Au₂InGaTe₄ [I4̄2m] by r2SCAN meta-GGA -> formation energy -0.28 eV per atom
In₂GeTe₄ [I4̄m2] by DFT (PBEsol) -> formation energy -0.11 eV per atom
MgLu₂SiO₆ [R3̄] by r2SCAN+rVV10 -> formation energy -3.49 eV per atom
CsKGa₂Pb₂ [P4mm] by TPSS (remark: doubtful: it includes the strain energy of another functional's geometry) -> formation energy -0.09 eV per atom
Sn2Pb2HgS5 [Cm] by DFT (PBEsol) -> formation energy -0.41 eV per atom
BaCaV₂O₇ [C2] by HSE06 hybrid DFT -> formation energy -2.88 eV per atom
TiB₁₂ [Fm3̄m] by r2SCAN meta-GGA -> formation energy -0.10 eV per atom
PbSr₂RhO₅ [Immm] by OFR2 (remark: doubtful: it includes the strain energy of another functional's geometry) -> formation energy -1.83 eV per atom
SnPt₄S₁₀ [C2/m] by TM (remark: doubtful: it includes the strain energy of another functional's geometry) -> formation energy -0.44 eV per atom
Mg₂AgAl [P6₃/mmc] by HSE06 hybrid DFT (remark: doubtful: it includes the strain energy of another functional's geometry) -> formation energy -0.09 eV per atom
NaHgSe [C2/m] by WC -> formation energy -0.56 eV per atom
MoNbCo2Si4 [P-4m2] by HSE06 hybrid DFT (remark: doubtful: it includes the strain energy of another functional's geometry) -> formation energy -0.09 eV per atom
Cr₇Ge [Pm3̄] by RPA@r2SCAN -> formation energy 0.02 eV per atom
CsKNaSb [P-3m1] by DFT (PBEsol) -> formation energy -0.43 eV per atom
SrCu4P3 [P4/mmm] by DFT (PBEsol) -> formation energy -0.43 eV per atom
TiTa₂SnC₄ [R3m] by r2SCAN meta-GGA -> formation energy -0.24 eV per atom
SrCu₂SiTe₄ [I222] by r2SCAN meta-GGA -> formation energy -0.51 eV per atom
RbLi₂LaCl₆ [R3̄] by r2SCAN meta-GGA -> formation energy -2.35 eV per atom
CdAsP [C2] by BEEF-vdW (remark: doubtful: it includes the strain energy of another functional's geometry) -> formation energy 0.17 eV per atom
ScInGaTiO₆ [R3] by DFT (PBEsol) -> formation energy -2.45 eV per atom
CaMg₂Ir [Cmcm] by r2SCAN meta-GGA -> formation energy -0.39 eV per atom
TaMoSi₂ [R3̄m] by DFT (PBEsol) -> formation energy 0.08 eV per atom
Ag2HgGeSe3Te [Cm] by PET-OMat-S (machine-learned potential) -> formation energy -0.18 eV per atom
MgYPd [Pnma] by SCAN (remark: doubtful: it includes the strain energy of another functional's geometry) -> formation energy -0.81 eV per atom